First-principles data

crystal  space group  system  theory  remark  result
(102) Ga4SnSb2Se surface  I-4, no. 82  -  DFT (r2SCAN)  -  γ_surf 0.52 J/m2
YU2O7  I4, no. 79  -  hybrid DFT (HSE06)  -  computed smallest direct gap 2.51 eV
TlCdI3  Pnma, no. 62  -  hybrid DFT (HSE06)  -  computed smallest direct gap 2.92 eV
ZnInON  Pca21  -  r²SCAN+rVV10  -  heat of formation -0.87 eV/atom
La2Ni4GeP3  P4mm, no. 99  -  DFT (r2SCAN)  -  volume 15.9 Å^3/atom
Th2NiP2  P6_3/mmc, no. 194  -  DFT (r2SCAN)  -  heat of formation -1.49 eV/atom
NdCoAl4  Pmma  -  DFT (r2SCAN)  -  G 71 GPa; Young's modulus E 172 GPa
Ag2Cd(CO3)2  R-3  -  hybrid DFT (HSE06)  -  magnetic moment per atom 0.00 μB/atom
Ba23Sr8CaO32  P4/mmm  -  r²SCAN0  -  volumetric mass density 5.76 g/cc; decomposition energy ΔE_d (compound minus competing phases) 45 meV/atom
(110) In2TeSe2 surface  Cc, no. 9  -  r²SCAN+rVV10  may be polar  γ_surf 0.49 J/m2
Li3Ni4SbO8  C2/m, no. 12  -  r²SCAN+rVV10, without spin-orbit coupling, averaged at 300 K, over all directions  -  average hole effective mass 1.97 m_0
Bi4SiSe7  P-3m1  -  vdW-DF-cx  -  computed E_gap 0.16 eV
Cu6AlGe  Pmm2  -  DFT (r2SCAN)  -  heat of formation -0.09 eV/atom
Gd3SbO7  Cmcm, no. 63  -  DFT (r2SCAN)  -  computed E_gap 3.58 eV
CaAu2P4  Fddd, no. 70  -  DFT (r2SCAN)  -  bulk modulus 54 GPa
BaGe3O4  P-62c  -  hybrid DFT (HSE06)  -  HSE06 bulk modulus 40 GPa; modulus of rigidity from HSE06 22 GPa; HSE06 Young's modulus 56 GPa
(100) SiTeS surface  P2_1/c, no. 14  slab: large  the study of adsorption in HSE06 (starting from r²SCAN+rVV10's structures)  -  E_ads of CO (HSE06) 0.01 eV
(01-15) Li2CuZn2 surface  R-3m, no. 166  -  DFT (r2SCAN)  -  γ_surf 1.01 J/m2
(112) ScCo2GeC surface  Cmcm, no. 63  no spin  DFT (r2SCAN)  -  WF 4.46 eV
GdLuO3  Pnma, no. 62  -  r²SCAN+U ΔSCF, scaled to measurement  -  estimated lowest 4f→5d absorption energy of Ce³⁺ 3.66 eV
Ti2VMo2  I4/mmm, no. 139  -  DFT (r2SCAN)  -  volumetric mass density 7.22 g/cc; decomposition energy ΔE_d (compound minus competing phases) 74 meV/atom; energy of cohesion 5.09 eV/atom; total DOS at the Fermi energy 1.19 per eV per atom
Ti3Co4Zn  R-3m  (11-20) surface  RPBE  on (11−20), next to Co and Ti  DFT-RPBE N2 dissociation barrier relative to the adsorbed molecule 0.55 eV; final-state energy E_FS for N2 dissociation (adjacent fragments, RPBE) -2.76 eV
infinite-layer LaNiO2  -  -  DFT (r2SCAN)  -  volumetric mass density 7.26 g/cc; decomposition energy ΔE_d (compound minus competing phases) 145 meV/atom; energy of cohesion 6.02 eV/atom; total DOS at the Fermi energy 0.10 per eV per atom
(112) SrAg2Si2 surface  I4/mmm, no. 139  -  the study of adsorption in HSE06+D4 (starting from r²SCAN's structures)  -  HSE06-D4 E_ad of H -0.53 eV; E_ads of CO (HSE06+D4) -0.75 eV; ΔΔE_ads(H − CO) with the D4-corrected HSE06 hybrid functional 0.23 eV